{"compound": "AlZn5Cu12LaGe5Se24", "space_group": "C2", "method": "HSE", "calculated band-gap energy [eV]": 0.73}
{"compound": "AlInAgLiO4", "space_group": "P21/m", "method": "DD-RSH-CAM with spin-orbit coupling", "calculated band-gap energy [eV]": 4.06}
{"compound": "Ni17Ti6Ge4Si3", "space_group": "I4mm", "method": "GGA-PBEsol", "magnetic moment per atom [μB/atom]": 0.00}
{"compound": "Be2SiS4", "space_group": "I-4", "method": "GW (G₀W₀@r2SCAN)", "calculated band-gap energy [eV]": 4.23}
{"compound": "wurtzite BeTe", "space_group": "P63mc", "system": "Sb on Te's site", "method": "r2SCAN+rVV10, against HSE06's band edges", "acceptor level above the VBM [eV]": 0.27, "depth of the defect's deepest level from the nearer band edge [eV]": 0.27, "acceptor PL peak energy [eV]": 2.49, "classical capture barrier height in the configuration coordinate diagram [eV]": 11.27}
{"compound": "CrGaO3", "space_group": "C2/m", "system": "(100) surface plane", "method": "r²SCAN", "VBM depth below vacuum [eV]": 5.37}
{"compound": "LiPaO3", "space_group": "R-3m", "system": "(01-15) surface", "method": "r2SCAN+rVV10", "γ_surf [J m-2]": 0.98}
{"compound": "Al2Ni3Si3", "space_group": "P4/nmm", "system": "(115) surface plane, no spin", "method": "r²SCAN", "E_vac − E_F [eV]": 4.82}
{"compound": "Ru3Sr2O10", "space_group": "P1", "method": "r²SCAN", "ρ_calc [g/cm^3]": 4.67, "atomization energy per atom [eV per atom]": 5.07}
{"compound": "CdMg4Te5", "space_group": "Cm", "method": "HSE06+D3", "E_f [eV per atom]": -0.87}
{"compound": "Cd2Mg2TeSe3", "space_group": "C2", "method": "an optimally tuned hybrid (PBE-based, with a spin-orbit correction)", "calculated E_g,dir − E_g,fund (OT hybrid functional) [eV]": 0.00}
{"compound": "Hf15N16", "space_group": "P-3m1", "method": "r2SCAN+rVV10", "ρ_calc [g/cm^3]": 13.16, "formation energy ΔE_cp relative to the most competing phases [meV atom⁻¹]": 38, "atomization energy per atom [eV per atom]": 7.67, "density of states at the Fermi level [per eV per atom]": 0.24}